Computed values

Within r2SCAN, Ti5Ta3N9 [P1, #1] is found to have a mean ε2 of the transitions between bands from 800 to 2500 nm of 32.4, a mean absorption of a small sphere in water from 700 to 1350 nm of 3.4 μm² per μm³ and a mean absorption of a small sphere in water from 400 to 700 nm of 36.9 μm² per μm³.
Within r2SCAN, Al2H [P42/mnm] is found to have a mean ε2 of the transitions between bands from 800 to 2500 nm of 63.5, a mean absorption of a small sphere in water from 700 to 1350 nm of 0.9 μm² per μm³ and a mean absorption of a small sphere in water from 400 to 700 nm of 4.2 μm² per μm³.
PtAuTe4 [P2/m] was studied in r2SCAN+rVV10, where its mean ε2 of the transitions between bands from 800 to 2500 nm equals 50.0, its mean absorption of a small sphere in water from 700 to 1350 nm equals 3.3 μm² per μm³ and its mean absorption of a small sphere in water from 400 to 700 nm equals 15.7 μm² per μm³.
Sr4Bi3Te [Im-3m, #229] was studied in r2SCAN+rVV10, where its mean ε2 of the transitions between bands from 800 to 2500 nm equals 5.8, its mean absorption of a small sphere in water from 700 to 1350 nm equals 24.1 μm² per μm³ and its mean absorption of a small sphere in water from 400 to 700 nm equals 20.0 μm² per μm³.
Within r2SCAN, Ti2GaO [P6_3/mmc, #194] is found to have a mean ε2 of the transitions between bands from 800 to 2500 nm of 33.2, a mean absorption of a small sphere in water from 700 to 1350 nm of 3.6 μm² per μm³ and a mean absorption of a small sphere in water from 400 to 700 nm of 16.7 μm² per μm³.
Within r2SCAN, ZnAl [P6_3/mmc, #194] is found to have a mean ε2 of the transitions between bands from 800 to 2500 nm of 151.5, a mean absorption of a small sphere in water from 700 to 1350 nm of 0.6 μm² per μm³ and a mean absorption of a small sphere in water from 400 to 700 nm of 2.7 μm² per μm³.
Na2PtIn [P6_3/mmc, #194] was studied in r2SCAN, where its mean ε2 of the transitions between bands from 800 to 2500 nm equals 10.5, its mean absorption of a small sphere in water from 700 to 1350 nm equals 12.2 μm² per μm³ and its mean absorption of a small sphere in water from 400 to 700 nm equals 28.3 μm² per μm³.
Within r2SCAN, Pr2RuZn4 [P4/nmm, #129] is found to have a mean ε2 of the transitions between bands from 800 to 2500 nm of 33.4, a mean absorption of a small sphere in water from 700 to 1350 nm of 3.9 μm² per μm³ and a mean absorption of a small sphere in water from 400 to 700 nm of 12.5 μm² per μm³.